Compound, Case, Functional, Remark, Result
β-Si3N4(0001) with 6.0 Cl and 6.0 NH per nm², "etch step (*N)SiCl3 + Cl2(g) → *NCl + SiCl4(g) (Cl2 breaking the last Si-N back bond; once the site has reacted with 2 HCl), 1.50 nm² cell", HSE06-D3(BJ)//r2SCAN+rVV10, not checked against measurements; includes the strain of a crowded layer, energy change on adsorption of the intact reactant (negative if bound) -0.24 eV; reaction energy ΔE_r (free reactants → free products) -0.64 eV; energy change on forming the adsorbed products from the separated reactants -1.07 eV; desorption energy E_des of the volatile product 0.44 eV
α-cristobalite SiO₂(101) terminated by 4.9 non-geminal single silanol groups per nm², "reaction O-Co(iPr-amd)* + N2H4 → O-Co(NHNH2)* + HiPr-amd (co-reactant's ligand exchange; following O-H* + Co(iPr-amd)2 → O-Co(iPr-amd)* + HiPr-amd; the grafted Co is bonded to one O and one OH of the surface; iPr-amd = N,N'-diisopropylacetamidinato), 1.63 nm² simulation cell", rev-vdW-DF2//r2SCAN+rVV10, not checked against measurements; the reference surface isn't in its lowest form; the reference surface relaxed to a lower form, "energy of adsorption before reaction, with negative values for bound states -1.25 eV; net reaction energy including product desorption, from separated reactants to separated products 0.37 eV; energy of reaction from isolated reactants to isolated products, at the best site identified 0.28 eV; pre-desorption reaction energy, from separated reactants to adsorbed products -1.20 eV; energy of desorption of the gaseous product 1.57 eV"
"hydroxylated α-Al2O3(0001), with 15.3 bridging OH per nm²", "reaction O-H* + Mg(EtCp)2 → O-Mg(EtCp)* + EtCpH (first ligand exchange), 1.37 nm² cell", r2SCAN+rVV10, not checked against measurements; a ligand has slipped in that state, energy change on reactant adsorption (adsorbed minus separated) -1.73 eV
AlOF in amorphous form, "ligand transfer F* + CCl4 → Cl* + CFCl3, which hands Cl to a top Al atom (originally bonded to 4 F and 2 O), in-plane supercell area: 1.39 nm2", r2SCAN+rVV10, not checked against measurements; one site of one small amorphous model; the starting site has a lower form, energy of adsorption before the reaction step (negative if bound) -0.56 eV; reaction energy ΔE = E(separated products) − E(separated reactants) 0.07 eV; energy of the adsorbed product state with respect to the separated reactants 0.50 eV
hydroxylated m-HfO₂(1̄11) surface bearing 2.3 terminal and 2.3 bridging OH plus 2.3 H₂O per nm², "reaction O-H* + SiH2(NEt2)2 → O-SiH2(NEt2)* + HNEt2 (first ligand exchange), 1.31 nm² simulation cell", ωB97M-V//r2SCAN+rVV10, not checked against measurements, "energy of adsorption before reaction, with negative values for bound states -1.14 eV; energy of reaction from isolated reactants to isolated products, at the best site identified -1.35 eV"
"Si(100)-(2×1), with one H on each dimer atom", "etch step (*Si)2(*SiH)Si• + SF4(g) → (*Si)2(*SiH)SiF + SF3(g) (the dangling bond taking F from SF4), 1.18 nm² cell", HSE06-D3(BJ)//r2SCAN+rVV10 with a ωB97M-V cluster correction, not checked against measurements, energy change on adsorption of the intact reactant (negative if bound) -0.34 eV
otherwise H-covered Si(001)-2×1 with rebonded SB steps, "reaction B2H6(g) → BH3* + BH3(g) (dissociative adsorption) at two neighbouring rebonded atoms at a step's foot (bare Ge and bare Ge), 4.73 nm² cell", HSE06-D3(BJ)//r2SCAN+rVV10, not checked against measurements, "energy of adsorption before reaction, with negative values for bound states -0.31 eV; net reaction energy including product desorption, from separated reactants to separated products 0.75 eV"
"Ge(111), with one H on each top Ge atom", "etch step (*Ge)SiI3 + I(g) → *Ge• + SiI4(g) (I• breaking the last Si-Ge back bond, from the Si side), 1.25 nm² cell", HSE06-D3(BJ)//r2SCAN+rVV10 with a ωB97M-V cluster correction, not checked against measurements; without the halogen atom's spin-orbit coupling, energy of adsorption before the reaction step (negative if bound) -0.27 eV
bare rutile SnO2(110), "ligand transfer O* + SiF4 → O-SiF3* + F*, which hands F to a top Sn atom (originally bonded to 5 O), 1.29 nm² cell", RPBE//r2SCAN+rVV10, not checked against measurements; sensitive to the slab's thickness, "energy of adsorption before the reaction step (negative if bound) 0.25 eV; reaction energy relative to the separated reactants -0.73 eV; energy change of reaction from isolated reactants to product, best site found -0.61 eV"
"fluorinated (101̄0)-oriented wurtzite ZnO, fluorine areal density 11.9×10¹⁴ cm⁻²", "ligand transfer F* + SiBr(CH3)3 → Br* + SiF(CH3)3, which hands Br to a top Zn atom (originally bonded to 4 F and 1 O), in-plane supercell area: 1.34 nm2", r2SCAN+rVV10, "not checked against measurements; the surface is metastable, as it has a lower form", energy of adsorption before the reaction step (negative if bound) -0.73 eV; reaction energy ΔE = E(separated products) − E(separated reactants) -1.14 eV; energy of the adsorbed product state with respect to the separated reactants -1.34 eV; ΔE_des of the gaseous product 0.20 eV
bare AlN(10-10), "reaction H2 → H* + H* (dissociative adsorption), 0.93 nm² cell", r2SCAN+rVV10, not checked against measurements, "energy of adsorption before reaction, with negative values for bound states -0.28 eV; reaction energy from separated reactants to product -1.37 eV; product energy referenced to the separated reactants, at the energetically preferred site found -1.70 eV"
H-covered InN(000-1), "reaction In(CH3)3(g) + H* → In(CH3)2* + CH4(g) (exchange with a surface group; the molecule's C atom bonds to the surface group's H atom, and the rest of the molecule stays on the surface) at a surface N atom, H on three top atoms in four, 1.30 nm² cell", r2SCAN+rVV10, not checked against measurements, "energy of adsorption before reaction, with negative values for bound states -1.84 eV; net reaction energy including product desorption, from separated reactants to separated products -1.24 eV; pre-desorption reaction energy, from separated reactants to adsorbed products -0.97 eV"